First-principles data

With LDA, we obtain for S-site Bi (BiS) (site 4 of 4) in TaWS4 (tantalum tungsten sulfide) (No. 160) (1 in 16) a density of states within about 0.4 eV of the Fermi level of 0.288 states/eV per atom.